DFT results

IrMoTa2 (space group P4/mmm) was studied in PBEsol (remark: doubtful: differences from other cells or methods may come from unequal k-meshes, smearings or other settings; without LO-TO splitting), where its maximum zone-center phonon frequency (no LO-TO splitting) equals 234 cm^-1.
MoBa3O6 (space group C2/m) (biaxially strained by +1% in the (010) plane) was studied in LDA, where its theoretical smallest valence-to-conduction band gap at the same k-point equals 2.285 eV.